Calculated properties

alpha-Al4C4Si, (0001) in-plane biaxial strain of +0.75% by r2SCAN meta-GGA (remark: without LO-TO splitting) -> highest-frequency Γ mode without LO–TO splitting 916 1/cm
rhombohedral Al4Pt2Ru (R-3m) by PET-OMAD-S (machine-learned potential) -> lowest ω_opt(Γ) (< 0 if imaginary) 96.70 1/cm
ZrMo2SiC4 (P3m1) by r2SCAN meta-GGA -> lowest ω_opt(Γ) (< 0 if imaginary) 84.97 1/cm
Fr6H2BrCl3 (Cm), -1.5% biaxial strain in the (100) plane by HISS -> average volume per atom 42.0 Å^3/atom
tetragonal Co5Ni2Pt (I4/mmm) by N12 -> E_f -0.01 eV/atom
trigonal ordered PbGe0.5Si4.5 (P3m1) by PET-MAD-S 1.6 (machine-learned potential) -> average volume per atom 23.3 Å^3/atom
rhombohedral Cd3Mg2SSe4 (R3m), (0001) in-plane biaxial strain of +0.75% by r2SCAN meta-GGA -> calculated min. direct gap 1.606 eV
Bi2O2Se (I4/mmm) by HSE06 hybrid DFT -> lowest ω_opt(Γ) (< 0 if imaginary) 22.35 1/cm
rhombohedral cesium hexafluoroosmate(V) (R-3m) by LDA+U -> magnetic moment 0.38 Bohr magnetons per atom
monoclinic SSc2Se3Y2 (Pm), (001) in-plane biaxial strain of -1% by DFT-LDA -> calculated electronic band gap 0.00 eV
hexagonal GaRhZn2 (P6_3/mmc) by PET-OMat-S (machine-learned potential) (remark: without LO-TO splitting) -> highest-frequency Γ mode without LO–TO splitting 249 1/cm
tetragonal Au2Cu2S4Ti (I-42m) by BLYP -> average volume per atom 22.1 Å^3/atom